Computed values

| crystal | space group | system | functional | lattice thermal conductivity along the most conductive direction at 750 K (BTE, r2SCAN) [W/m·K] | isotopically pure average lattice thermal conductivity at 750 K (r2SCAN, BTE) [W/m·K] | 4ph scattering rate Γ$_{4ph}$ normalised by the total rate for heat-carrying modes at 750 K (BTE with r2SCAN force constants) [%] | thermal-conductivity-weighted median phonon mean free path at 750 K from r2SCAN BTE calculations [nm] | aa component of the lattice thermal conductivity tensor at 750 K (BTE with r2SCAN force constants) [W/m·K] | κ$_{lat}$,b (750 K, BTE, r2SCAN) [W/m·K] |
|---|---|---|---|---|---|---|---|---|---|
| SrCaSn | Pnma | temperature: 750 | r2SCAN+rVV10 | 0.94 | 0.87 | 20.0 | 10.2 | 0.80 | 0.94 |